Simulation summary

- MgAsS3 in C2/m: derived from HSE06, and from the study of self-trapping (r2SCAN+rVV10, with the carrier's self-interaction removed), with any spin-orbit correction theoretical separation of the self-trapped hole level from the CBM (any SOC correction included in the gap) 2.65 eV
- Ti3SnO8 in Cmmm: derived from HSE06, and from the study of self-trapping (r2SCAN, with the carrier's self-interaction removed), with any spin-orbit correction theoretical separation of the self-trapped hole level from the CBM (any SOC correction included in the gap) 2.32 eV
- BiAl(BO3)2 in C2: derived from HSE06, and from the study of self-trapping (r2SCAN, with the carrier's self-interaction removed), with any spin-orbit correction theoretical separation of the self-trapped hole level from the CBM (any SOC correction included in the gap) 2.80 eV
- Ga2GeO5 in Cmcm: derived from HSE06, and from the study of self-trapping (r2SCAN, with the carrier's self-interaction removed), with any spin-orbit correction theoretical separation of the self-trapped hole level from the CBM (any SOC correction included in the gap) 2.34 eV
- kesterite Li2CuPS4: derived from HSE06, and from the study of self-trapping (r2SCAN, with the carrier's self-interaction removed), with any spin-orbit correction theoretical separation of the self-trapped hole level from the CBM (any SOC correction included in the gap) 3.12 eV
- ZnH6C5O4 in P2/c: derived from HSE06, and from the study of self-trapping (r2SCAN+rVV10, with the carrier's self-interaction removed), with any spin-orbit correction theoretical separation of the self-trapped hole level from the CBM (any SOC correction included in the gap) 4.84 eV
- CuC3N3H4Cl in P-1: derived from HSE06, and from the study of self-trapping (r2SCAN+rVV10, with the carrier's self-interaction removed), with any spin-orbit correction theoretical separation of the self-trapped hole level from the CBM (any SOC correction included in the gap) 3.08 eV
- orthorhombic calcium hafnium oxide in Pnma: derived from HSE06, and from the study of self-trapping (r2SCAN, with the carrier's self-interaction removed), with any spin-orbit correction theoretical separation of the self-trapped hole level from the CBM (any SOC correction included in the gap) 4.20 eV
- Rb3(SeH)Se in P21/c: derived from HSE06, and from the study of self-trapping (r2SCAN+rVV10, with the carrier's self-interaction removed), with any spin-orbit correction theoretical separation of the self-trapped hole level from the CBM (any SOC correction included in the gap) 1.51 eV
- PN5S3F2 in R3m: derived from HSE06, and from the study of self-trapping (r2SCAN+rVV10, with the carrier's self-interaction removed), with any spin-orbit correction theoretical separation of the self-trapped hole level from the CBM (any SOC correction included in the gap) 2.57 eV
- RbKSiS3 in C2/m: derived from HSE06, and from the study of self-trapping (r2SCAN, with the carrier's self-interaction removed), with any spin-orbit correction theoretical separation of the self-trapped hole level from the CBM (any SOC correction included in the gap) 2.51 eV
- LiNbO3-type ZnSnO3 in R3c: derived from HSE06, and from the study of self-trapping (r2SCAN, with the carrier's self-interaction removed), with any spin-orbit correction theoretical separation of the self-trapped hole level from the CBM (any SOC correction included in the gap) 2.17 eV
- ScTaO4 in C2/m: derived from HSE06, and from the study of self-trapping (r2SCAN, with the carrier's self-interaction removed), with any spin-orbit correction theoretical separation of the self-trapped hole level from the CBM (any SOC correction included in the gap) 3.00 eV
- WTe3O12 in P-1: derived from HSE06, and from the study of self-trapping (r2SCAN+rVV10, with the carrier's self-interaction removed), with any spin-orbit correction theoretical separation of the self-trapped hole level from the CBM (any SOC correction included in the gap) 1.84 eV
- Sn6SiO8 in P63mc: derived from HSE06, and from the study of self-trapping (r2SCAN, with the carrier's self-interaction removed), with any spin-orbit correction theoretical separation of the self-trapped hole level from the CBM (any SOC correction included in the gap) 1.75 eV
- magnesium thioindate in Fd-3m: derived from HSE06, and from the study of self-trapping (r2SCAN+rVV10, with the carrier's self-interaction removed), with any spin-orbit correction theoretical separation of the self-trapped hole level from the CBM (any SOC correction included in the gap) 2.28 eV